First-principles data

orthorhombic CrVSe₂Cl₂ [No. 25] was studied in r2SCAN+rVV10, where its atomic volume equals 22 Å³ per atom.
Within r2SCAN meta-GGA, hexagonal intermetallic FeRh₃ [No. 187] is found to have an atomic volume of 13 Å³ per atom.
RbGa3 [I-4m2] was studied in r2SCAN meta-GGA, where its atomic volume equals 25 Å³ per atom.
CuNbF6 [P42/mcm] was studied in r2SCAN+rVV10, where its atomic volume equals 12 Å³ per atom.
Within r2SCAN meta-GGA, orthorhombic nickel osmium oxide (NiOsO₄) [No. 65] is found to have an atomic volume of 10 Å³ per atom.
rhombohedral thallium nickel manganese oxide (Tl₂NiMn₂O₆) [No. 148] was studied in r2SCAN+U, where its atomic volume equals 16 Å³ per atom.
Within r2SCAN meta-GGA, hexagonal hafnium vanadium germanide (Hf₃V₂Ge₃) [No. 193] is found to have an atomic volume of 17 Å³ per atom.
Within r2SCAN meta-GGA, cubic intermetallic Y₅Mg₂₄ [No. 217] is found to have an atomic volume of 25 Å³ per atom.